## monoclinic ZrO2 [P21/c], Y on Zr's site next to Y on Zr's site
r2SCAN results
remark: the host may rearrange around Y_Zr–Y_Zr(+1)
E(1+/0) - E<sub>VBM</sub>: -0.14 eV

## CaNb<sub>2</sub>O<sub>4</sub> [Pbcm], Cl<sub>O</sub> defect, site 4d at 0.49 0.64 0.25
HSE06 results
remark: further charges may be stable
E(1+/1−) - E<sub>VBM</sub>: 0.99 eV
E<sub>CBM</sub> - E(1+/1−): 1.08 eV

## double perovskite Ba<sub>2</sub>InO<sub>6</sub>Ta, Ta<sub>In</sub> defect
r2SCAN with HSE06 band edges results
remark: further charges may be stable
E(2+/1+) - E<sub>VBM</sub>: 4.69 eV
E<sub>CBM</sub> - E(2+/1+): 1.19 eV
E(1+/0) - E<sub>VBM</sub>: 4.74 eV
E<sub>CBM</sub> - E(1+/0): 1.14 eV
E(0/1−) - E<sub>VBM</sub>: 4.78 eV
E<sub>CBM</sub> - E(0/1−): 1.10 eV

## AlGeO3 [P-31m], C on O's site
HSE06 results
E(0/1−) - E<sub>VBM</sub>: 3.15 eV
E<sub>CBM</sub> - E(0/1−): 1.89 eV
E(1−/2−) - E<sub>VBM</sub>: 4.07 eV
E<sub>CBM</sub> - E(1−/2−): 0.97 eV

## beta-AlF<sub>3</sub>, Be<sub>Al</sub> defect, site 4a at 0 0 0
DD-RSH-CAM results
remark: further charges may be stable
E(0/1−) - E<sub>VBM</sub>: 5.85 eV
E<sub>CBM</sub> - E(0/1−): 9.79 eV

## tetragonal In<sub>2</sub>S<sub>3</sub>, F<sub>S</sub> defect, site 16h at 0 0.01 0.08
HSE06 results
remark: further charges may be stable
E(1+/0) - E<sub>VBM</sub>: 1.85 eV
E<sub>CBM</sub> - E(1+/0): 0.02 eV

## HgS<sub>2</sub>Zn [Pmn2<sub>1</sub>], Tm<sub>Hg</sub> defect
r2SCAN with HSE06 band edges results
remark: 4f levels left out
E(1+/0) - E<sub>VBM</sub>: 1.48 eV
E<sub>CBM</sub> - E(1+/0): 0.01 eV

## Cd<sub>2</sub>H<sub>2</sub>O<sub>6</sub>S [C2/c], F<sub>O</sub> defect, site 8f at 0.18 0.13 0.8
r2SCAN with HSE06 band edges results
E(1+/1−) - E<sub>VBM</sub>: 3.76 eV
E<sub>CBM</sub> - E(1+/1−): 0.81 eV